First-principles data

r2SCAN+D3(BJ)-ATM predicts that Sb$_4$Al$_4$P$_3$As$_5$ (Cm) (remark: doubtful: the gap is so narrow that the bands may be crossed or inverted) has a calculated smallest direct gap of 0.618 eV.
DFT (PBEsol) predicts that V$_3$W$_5$ (Im$\bar{3}$m) has a lowest optical phonon at the zone centre (negative if imaginary) of 150.1 cm⁻¹.
DFT (PBEsol) gives AgInGeTe$_3$S (P1) a volume of 30.4 Å³ per atom.
HSEsol predicts that CaZrNb2B8 (Immm) has a volume of 9.7 Å³ per atom.
SOGGA gives Na2HfZr3N6 (Cm) a calculated band gap of 1.80 eV.
vdW-DF3-opt2 gives KTlHfF6 (P312) an energy of formation of -3.27 eV per atom.
DFT (r2SCAN) predicts that Y$_3$GaInN$_5$ (Imm2) has a lowest optical phonon at the zone centre (negative if imaginary) of -225.6 cm⁻¹.
DFT (r2SCAN) gives BaZnSnSi2 (I-4m2) a density of states within about 0.2 eV of the Fermi level of 0.358 states/eV per atom, a Drude plasma energy (mean over directions) of 4.586 eV, a Drude plasma energy (in the basal plane) of 5.518 eV, a Drude plasma energy (along c) of 1.486 eV, a resistivity times mean free path, ρλ (mean over directions) of 18.04 10⁻¹⁶ Ω m² and a resistivity times mean free path, ρλ (in the basal plane) of 12.71 10⁻¹⁶ Ω m².
SG4 gives Be$_2$Cd$_2$Se$_3$Te (Pm) an energy of formation of -0.40 eV per atom.
hybrid DFT (HSE06) gives SrCdAgSn$_2$ (I$\bar{4}$m2) a density of states within about 0.2 eV of the Fermi level of 0.189 states/eV per atom.
DFT (LDA) gives Ba$_2$TiSnO$_6$ (Amm2) (remark: doubtful: it includes the strain energy of another functional's geometry) an energy of formation of -3.02 eV per atom.
MACE-MPA-0 (machine-learned potential) predicts that YCuAg (C2/m) has a volume of 20.2 Å³ per atom.
PET-OMat-S+D3(BJ) (machine-learned potential) gives In$_2$Al$_2$N$_3$P (Cm) (+1.5% [001] uniaxial strain) a lowest optical phonon at the zone centre (negative if imaginary) of 84.60 cm⁻¹.
r2SCAN+D3(BJ) predicts that Bi4Te4SeS (P2/m) has a volume of 32.4 Å³ per atom.
SevenNet-l3i5 (machine-learned potential) predicts that Co$_2$NiGe$_2$ (R3m) (+1.6% [11$\bar{2}$0] uniaxial strain) has a volume of 12.1 Å³ per atom.
DFT (PBEsol) predicts that K$_2$Tl$_3$InBr$_6$ (C2) has a volume of 35.1 Å³ per atom.